Computed values

| Crystal | Space group | Case | measured | Functional | Result |
|---|---|---|---|---|---|
| RbFeO(SO4) | #29 | - | - | r2SCAN meta-GGA | ΔH_f -1.8 eV per atom |
| MgTa3H5 | Cm | - | - | r2SCAN meta-GGA | average volume per atom 10 A^3/atom |
| PbBi4Te7 | #164 | - | formation enthalpy = -223 kJ/mol | optB86b-vdW | ΔH_f -0.3 eV per atom |
| Rh3TeBr7 | #156 | - | - | r2SCAN+rVV10 | calculated band gap 1.2 eV |
| Li5Fe3O8 | #22 | gap: HSE06, wavelength: 589, thickness: 500 | - | r2SCAN+U with independent particles and HSE06's gap | spread of the absorption onset energy E_onset between polarisations 0.14 eV; absorption coefficient at 589 nm 3.03 per μm; theoretical maximum solar cell efficiency for a film 500 nm thick 20.7 %; electronic contribution to the relative permittivity at the independent-particle level 5.84 |
| Na2BaTi2Si4O14 | #46 | - | - | HSE06 hybrid DFT | calculated band gap 5.3 eV |
| tavorite iron(III) sulfate fluoride | #15 | element: Fe | - | PBEsol+U+V (U and V by linear response) | highest PBEsol+U+V on-site magnetic moment 3.96 Bohr magnetons |
| BiCrTeO6 | P312 | - | - | r2SCAN meta-GGA | magnetization M 0.0 μ_B/atom |